Computed values

Rb2TcBr2I4 (C2/m) / r2SCAN meta-GGA / shortest nearest-neighbor distance 2.502 angstrom
Sr2LuBiO6 (P21/c) / HSE06 hybrid DFT / shortest nearest-neighbor distance 2.088 angstrom
Pb4SnS5 (C2/m) / r2SCAN meta-GGA / shortest nearest-neighbor distance 2.928 angstrom
Ti4Nb2CN5 (C2/m) / r2SCAN meta-GGA / shortest nearest-neighbor distance 2.105 angstrom
strontium pyroniobate (Sr2Nb2O7) (C2/m) / HSE06 hybrid DFT / shortest nearest-neighbor distance 1.821 angstrom
CaLaCuTe3 (P21/m) / HSE06 hybrid DFT / shortest nearest-neighbor distance 2.684 angstrom
Fe8Al2Si (C2/m) / DFT (PBEsol) / shortest nearest-neighbor distance 2.356 angstrom
V10Mo (C2/m) / r2SCAN meta-GGA / shortest nearest-neighbor distance 2.492 angstrom
CuGe2P3 (Cc) / r2SCAN meta-GGA / shortest nearest-neighbor distance 2.250 angstrom
RbTlO (C2/m) / HSE06 hybrid DFT / shortest nearest-neighbor distance 2.316 angstrom
GeSiO4 (Pc) / r2SCAN meta-GGA / shortest nearest-neighbor distance 1.612 angstrom
SrCaAg (C2/m) / r2SCAN meta-GGA / shortest nearest-neighbor distance 2.967 angstrom